| Crystal | Symmetry | Functional | Remark | Result |
|---|---|---|---|---|
| Ba6P2NF3 | C2/m | r2SCAN+rVV10 | - | barium 5p occupation number per atom 6.0; barium 5p band centre (filled states only, valence band top at zero) -12.86 eV; phosphorus 3p occupation number per atom 4.8; phosphorus 3p band centre (filled states only, valence band top at zero) -0.55 eV; nitrogen 2p occupation number per atom 4.7; nitrogen 2p band centre (filled states only, valence band top at zero) -0.68 eV |
| LaGa2Br5 | C2/c | r2SCAN+rVV10 | - | modulus of the gallium nuclear quadrupole coupling e²Qq/h 8.22 MHz; highest ν_NQR(Ga) 4.26 MHz |
| CaZn₃V₄O₁₂ | #2 | r2SCAN+U | - | V/N 9.9 Å^3/atom |
| ScRhAuZn | #119 | r2SCAN | - | unscreened Drude plasma energy 5.10 eV; minimum Drude plasma frequency over polarization directions 3.40 eV; first (lowest) plasmon energy 12.41 eV; solar absorptance of an opaque sample 41 %; VLT (10 nm film) 24 %; hyperbolic spectral bandwidth Δ(ħω) 0.20 eV |
| Mn₂IrTe₆ | #162 | r2SCAN+rVV10 | - | tellurium 5p occupation number per atom 4.3; band center ε_5p − EF of occupied Te states -3.17 eV |
| Ti₅CrGa₂ | #115 | r2SCAN | - | gallium 4p occupation number per atom 2.8; band center ε_4p − EF of occupied Ga states -2.57 eV |
| ErPuI₆ | #148 | r2SCAN+rVV10 shifted to the HSE06 gap | - | ordinary refractive index at 589 nm 2.15; index of refraction along c at a wavelength of 589 nm 2.17 |
| C17H16N2O4S | P-1 | r2SCAN+rVV10 | - | nitrogen 2p occupation number per atom 3.4; nitrogen 2p band centre (filled states only, valence band top at zero) -5.41 eV; sulfur 3p occupation number per atom 3.7; sulfur 3p band centre (filled states only, valence band top at zero) -4.07 eV |
| TlGa3Cl8 | C2/m | r2SCAN+rVV10 | - | electric field gradient (EFG) Vzz at thallium nuclei -10.4 ×10²¹ V/m²; (Vxx − Vyy)/Vzz at the Tl site 0.65 |
| Lu₇Te | #63 | r2SCAN | - | maximum ρλ over the transport axes 77.6 ×10⁻¹⁶ Ω m² |
| Mg₁₄InBi | #187 | r2SCAN | - | color coordinate L* 94; CIE 1976 a* coordinate 0.00; yellowness (b*) 0.00; chroma C* 0.00 |
| Sc₅Rh₄Ga | #123 | r2SCAN | - | electronic DOS at the Fermi energy 0.32 per eV per atom |
| LaYCo₂Ge₂C | #8 | r2SCAN | - | closest Co–C contact distance 1.77 angstrom; closest Co–Ge contact distance 2.37 angstrom; closest Y–C contact distance 2.59 angstrom; closest La–C contact distance 2.74 angstrom |
| Cu₂MnAlTe₄ | #121 | r2SCAN+rVV10 | - | density of states at the Fermi level with spin-orbit coupling 0.37 per eV per atom |
| Zr₂GaC | #166 | r2SCAN | - | real part of the dielectric function at 633 nm 3.0; imaginary part of the dielectric constant at a wavelength of 633 nm 18 |
| Li4Pu3AsS8 | R-3m | r2SCAN | - | magnetic moment per atom 0.94 μB per atom |
| CrTiTaO₆ | #163 | r2SCAN+U | - | oxygen 2p occupation number per atom 4.9; oxygen 2p band centre (filled states only, valence band top at zero) -3.07 eV |
| HgBiSb | #107 | r2SCAN+rVV10 | - | mean Bader effective charge QB of Hg -0.04 e; mean Bader effective charge QB of Bi 0.08 e; mean Bader effective charge QB of Sb -0.04 e |
| Ba2Sr4Bi3F2 | I4/mmm | r2SCAN+rVV10 | - | Drude plasma frequency 1.49 eV; Fermi-surface rms average of vF 2.38 ×10⁵ m/s; resistivity–mean free path product (ρλ) 59.8 ×10⁻¹⁶ Ω m²; smallest principal plasma frequency 0.47 eV; ωp,max 1.80 eV; ρ × λ (best axis) 41.3 ×10⁻¹⁶ Ω m² |
| MgNbRhIr | #216 | r2SCAN | elastically unstable | single-crystal elastic constant C11 144 GPa; single-crystal elastic constant C12 239 GPa; single-crystal elastic constant C44 91.5 GPa |
| La₆Sn₂CN | #225 | r2SCAN | - | interband contribution to ε2 at 0.5 eV 1.5; interband contribution to ε2 at 0.75 eV 22; interband contribution to ε2 at 1 eV 30; interband contribution to ε2 at 1.25 eV 13; interband contribution to ε2 at 1.5 eV 7.6; interband contribution to ε2 at 2 eV 13 |
| MgHgSe2 | Pmn21 | r2SCAN+rVV10 | - | slope of Eg versus pressure 47.1 meV/GPa; calculated derivative of the band gap with respect to ln V -2.41 eV; calculated aV (lowest direct gap) -2.49 eV; bulk modulus 51.1 GPa |
| USe₂Br | #63 | HSE06 | - | calculated band-gap energy 0.00 eV |
| KGaPo2 | I4/mcm | r2SCAN+rVV10 | - | calculated min. direct gap 0.74 eV; calculated E_gap with SO coupling 0.00 eV |
| C24H20Cl2N4 | P-1 | r2SCAN with spin–orbit coupling | - | spin splitting of the valence band 0.00 meV; α (VB spin splitting) 0.00 eV Å; conduction-band spin splitting 0.00 meV; conduction-band spin-splitting constant α 0.00 eV Å |
| YScN2 | R-3m | r2SCAN | - | slope of Eg versus pressure -10.0 meV/GPa; calculated derivative of the band gap with respect to ln V 1.86 eV; calculated aV (lowest direct gap) 2.26 eV; bulk modulus 187 GPa |
| Ba₆RhP₂I₃ | #12 | r2SCAN+rVV10 | - | electric field gradient (EFG) Vzz at rhodium nuclei -0.66 ×10²¹ V/m²; (Vxx − Vyy)/Vzz at the Rh site 0.01; electric field gradient (EFG) Vzz at phosphorus nuclei 1.51 ×10²¹ V/m²; (Vxx − Vyy)/Vzz at the P site 0.01 |
| Ba₂CoZn₄ | #139 | r2SCAN | - | electric field gradient (EFG) Vzz at barium nuclei -3.33 ×10²¹ V/m²; (Vxx − Vyy)/Vzz at the Ba site 0.02; modulus of the barium nuclear quadrupole coupling e²Qq/h 19.0 MHz; highest ν_NQR(Ba) 9.49 MHz; electric field gradient (EFG) Vzz at cobalt nuclei 6.41 ×10²¹ V/m²; (Vxx − Vyy)/Vzz at the Co site 0.04 |
| Sr₂CuCrO₃S | #129 | r2SCAN | - | electron effective mass in the ab plane 3.3 m0; effective electron mass in the c direction 3.1 m0 |
| CaIr2Ge4 | Pnma | r2SCAN | - | Ca-3d N(EF) per eV per Ca atom 0.17; Ir-5d N(EF) per eV per Ir atom 0.28; Ge-4s N(EF) per eV per Ge atom 0.045; Ge-4p N(EF) per eV per Ge atom 0.22 |
| YNiC | #131 | r2SCAN | - | unscreened Drude plasma energy 3.66 eV; minimum Drude plasma frequency over polarization directions 1.15 eV; first (lowest) plasmon energy 14.57 eV; solar absorptance of an opaque sample 51 %; VLT (10 nm film) 34 %; hyperbolic spectral bandwidth Δ(ħω) 0.23 eV |
| CuInHfTe3 | P21/m | r2SCAN with spin–orbit coupling | - | spin splitting of the valence band 0.00 meV; α (VB spin splitting) 0.00 eV Å; conduction-band spin splitting 0.00 meV; conduction-band spin-splitting constant α 0.00 eV Å |